Computed values

With hybrid DFT (HSE06), we obtain for Hf2YN3 in #12 a density of states within about 0.4 eV of the Fermi energy of 0.205 states/eV per atom.
With DFT (r2SCAN), we obtain for a neutral Ba vacancy defect (Vac_{Ba}) in Bi3Ag4Ba2Sb in #115 (30-atom cell) a density of states within about 0.4 eV of the Fermi energy of 0.402 states/eV per atom.
Calculations on Y5Ge4 in C2/m with N12 yield a density of states within about 0.4 eV of the Fermi energy of 0.621 states/eV per atom.
Calculations on V6CoPd in Pm-3 with DFT (r2SCAN) yield a density of states within about 0.4 eV of the Fermi energy of 1.196 states/eV per atom and a mixing energy relative to V3Co and V3Pd in the Pm-3n structure of 17.16 meV/atom.
With DFT (r2SCAN), we obtain for a Hf-on-Ti substitution (Hf_{Ti}) in Al5RuTi in #123 (1 in 4) a density of states within about 0.4 eV of the Fermi energy of 0.383 states/eV per atom.
Calculations on GaNi3Te2 in #194 with r²SCAN+D3(BJ) yield a density of states within about 0.4 eV of the Fermi energy of 0.575 states/eV per atom.
Calculations on a Mo-on-vanadium substitution (Mo_{V}) (site 2 of 2) in hexagonal Laves phase V2Zr (1 in 24) with DFT-LDA yield a density of states within about 0.4 eV of the Fermi energy of 1.559 states/eV per atom.
Calculations on an As-on-Mn substitution (As_{Mn}) in Heusler SnCo2Mn (1 in 8) with DFT (PBEsol) yield a density of states within about 0.4 eV of the Fermi energy of 0.433 states/eV per atom, a spin polarisation in the vicinity of the Fermi level of 34.52 %, a total spin moment m_s of the cell of 38.08 μ_B and a highest spin magnetic moment among all atomic sites of 3.235 μ_B.